LC-ωPBE-D3(BJ)/SMD//B3LYP-D4 gives Hf-N bond breaking at the oxidized surface of hafnium nitride (modeled by the cluster HfF3-NHHf(OH)3) by an aqueous F⁻ etchant (with 3 extra explicit water molecules and 1 M etchant, route where the new group first attaches to the metal) (remark: this method missed its lab check; the change with temperature is unreliable; the metal has fewer neighbors than in many solids, so may react far more easily than its film; the metal may hold too few waters; ωB97M-V's barriers on metals are below measured ones; forms with a further bridge, which can be much lower, were left out) a common logarithm of the transition-state theory (TST) rate per bond per second in 1 molar etchant at 80 °C of -2.6.

DFT-PBEsol gives C diffusion along the Σ9 (111)/(-1-15)[1-10] asymmetric tilt grain boundary in fcc Cu (remark: the same calculation in r2SCAN missed its lab check; metastable, as the host can rebuild around the defect) an E_seg relative to the most stable bulk Cu site (negative = bound) of -0.70 eV.

r2SCAN ΔSCF gives Al on Ga's site next to Zn on Ga's site in beta-Ga2O3 (space group C2/m) (charge -1, on the Ga site with 6 O at 1.94 to 2.07 Å, atom: Al with 6 O at 1.84 to 2.03 Å, part of the defect) (remark: such values missed their lab check, which had only other elements) an Al 2p core-level binding energy shift relative to substitutional Al on the Ga site in charge state 0 of -0.54 eV, an initial-state component of the Al 2p XPS chemical shift, referenced to aluminum substituting for gallium in the 0 charge state of -0.54 eV and a final-state component of the Al 2p CLS (vs. Al_Ga with q = 0) of 0.00 eV.

r2SCAN molecular dynamics predicts that one impact of a neutral 25 eV Kr atom on Si(100)-(2×1):F with one F per dimer Si atom (normal incidence, aim point 0.1 Å from the highest-lying Si, line–atom distances 0.59 Å (F, 1.5 Å above top) and 0.10 Å (Si, at top), 0 K slab, depth = distance below the highest host atom, negative when above) (remark: one trajectory, not a mean) has a slab KE at t = 1.3 fs of 0.00 eV, a slab KE at t = 9.8 fs of 0.00 eV, a slab KE at t = 18.5 fs of 0.10 eV, a slab KE at t = 27.9 fs of 3.07 eV, a slab KE at t = 40.4 fs of 12.09 eV and a slab KE at t = 54.2 fs of 11.75 eV.